Zn3O(SO4)2 (No. 11), F on the O site (FO), site 2e at 0.13 0.25 0.01, in the growth that favours it most / r2SCAN with HSE06 band edges / formation energy with Fermi level at valence band top (charge +1): -1.91 eV / formation energy with Fermi level at valence band top (charge -1): 6.55 eV